First-principles data

Within r2SCAN ΔSCF, the complex formed by La substituting for Hf and a Cu interstitial (La$_{\mathrm{Hf}}$–Cu$_{\mathrm{i}}$) in monoclinic hafnium oxide (P2$_1$/c) (charge +2, atom: O with 1 Cu at 1.80 Å, 2 Hf at 2.18 to 2.25 Å and 1 La at 2.46 Å, 1.8 Å from the defect) (remark: such values missed their lab check; less sure, as charge may have moved towards the hole) is found to have an O 1s binding energy shift with respect to the corresponding site in the pristine bulk of 1.02 eV, an O 1s core-level binding energy shift relative to the average over O sites in the perfect crystal of 0.78 eV and a core-hole screening component of the oxygen 1s XPS chemical shift vs. the same crystallographic site in the defect-free crystal of -0.60 eV.